Calculated properties

r2SCAN ΔSCF on r2SCAN+rVV10 geometries predicts that a C atom (in a molecule with no bond to the surface; bonded to 3 H and C) of intact adsorbed Si(nPr)(OMe)3 on amorphous SiO2 with 4.1 OH per nm² (coverage 0.69 per nm²) (remark: its lab check passed, but had no case like this; one small patch, and a learned potential made the glass; the surface is metastable, as it has a lower form) has a C 1s BE (vs. E$_{vac}$ of the adsorbate-free surface, one-point calibration to experiment) of 289.46 eV.
HSE06 on r2SCAN geometries predicts that an O atom (bonded to 1 In, 1 Ga and 1 Zn; 3.83 Å from the defect) at an O vacancy holding one H (charge -1; as H on metal; the missing O was bonded to 1 In, 1 Ga and 2 Zn; nearest metals Ga at 1.2 Å, Ga at 1.7 Å, Ga at 2.8 Å, Zn at 3.0 Å and In at 3.3 Å) in amorphous phase of InGaZnO$_{4}$ (3 K/ps quench) (remark: such values missed their lab check; a learned potential made the glass; it may ionize in a larger cell; metals trap two of the electrons, and in HSE06 such forms are almost never as stable as charge +1) has an oxygen-17 quadrupolar coupling C_Q of 5.24 MHz.
HSE06-D3(BJ)//r2SCAN+rVV10 predicts that dimethylbis(methylcyclopentadienyl)hafnium adsorbed on amorphous HfO$_{2}$ with 6.7 OH/nm² (1.19 nm² supercell) (remark: not checked against measurements; crowded by its periodic images; one patch of a glass that a learned potential made) has a molecular adsorption energy (negative if bound) of -1.71 eV.